First-principles data

Task: estimate the r²SCAN+D3(BJ) result for Sn substituting for Ge in GeS2 in P42/nmc (1 in 8).
Answer: unit-cell edge length a 3.508 Å, lattice constant c 11.05 Å, mean dopant-site bond length (CN = 4) 2.395 Å and relative variation of the volume per atom 2.270 %

Task: estimate the vdW-DF2 result for a freestanding sheet of rhombohedral SiSbTe3 in R-3 (layer number N = 1).
Answer: conduction band minimum below the vacuum level 3.88 eV

Task: estimate the r2SCAN result for monoclinic MgY3Cu8 in Cm.
Answer: unit-cell edge length a 8.905 Å, cell parameter along the b axis 5.145 Å and lattice constant c 8.957 Å

Q: What does HISS give for a (010)-oriented surface of monoclinic Au4Cu2Zn3 in C2/m (5.7 Å thick film) (remark: doubtful: it includes the strain energy of another functional's geometry)?
A: The specific surface energy is 1.22 J/m^2.

Task: estimate the PBEsol result for Cr substituting for Fe (4-fold site) in H3Fe2O3Cl in R-3m (1 in 8).
Answer: substitutional energy -0.96 eV

Task: estimate the PBEsol result for orthorhombic Hf5Ga in Cmmm.
Answer: lowest Γ-point phonon frequency excluding acoustic modes (imaginary reported as negative) 73.82 1/cm

Q: What does LDA give for Li2CaI4 in C2/m?
A: The electron band mass is 0.83 m_e.

Q: What does r2SCAN give for monoclinic BeP2 in P2_1/c?
A: The theoretical lowest direct bandgap is 1.274 eV.

Q: What does PBEsol give for PbAl2ZrO6 in P-3m1?
A: The theoretical band gap is 0.69 eV.

Q: What does LAK give for a neutral N interstitial defect in tetragonal Ti4CuSe8 in I-4m2 (simulation box of 26 atoms)?
A: The D(E) averaged from about 0.4 eV below to about 0.4 eV above EF is 0.418 states/eV per atom.

Q: What does r²SCAN+rVV10 give for Cd substituting for In (6-fold site) in InSe in Pmmn (1 in 12)?
A: The substitutional energy is 0.11 eV.

Task: estimate the vdW-DF3-opt2 result for a Cd-for-Pd substitution (site 4 of 4) in tetragonal Pt2Pd9Cu in P4/mmm (11.1% Cd-doped).
Answer: D(E) averaged from about 0.4 eV below to about 0.4 eV above EF 1.268 states/eV per atom